Computed values

When BiIn₇S₄₈Sc₂₄ in R3 is calculated with r2SCANh, the formation enthalpy is -1.82 eV/atom.
When BrInO in Pmmn is calculated with r2SCAN+rVV10, the formation enthalpy is -1.51 eV/atom.
When GdPdIn in P-62m is calculated with DFT (r2SCAN), the formation enthalpy is -0.86 eV/atom.
When Fe₂K₂Na₄O₅ in P4₂/mnm is calculated with r2SCAN+U, the formation enthalpy is -1.52 eV/atom.
When LaMgO₆RuSr in P2₁ is calculated with DFT (r2SCAN), the formation enthalpy is -2.69 eV/atom.
When Cl₇NaPb₃ in Cmcm is calculated with r2SCAN+rVV10, the formation enthalpy is -1.52 eV/atom.
When Ag₅Ba₂S₆Y in C2/m is calculated with DFT (r2SCAN), the formation enthalpy is -1.25 eV/atom.
When Br₂CTb₂ in R3̄m is calculated with r2SCAN+D4, the formation enthalpy is -1.55 eV/atom.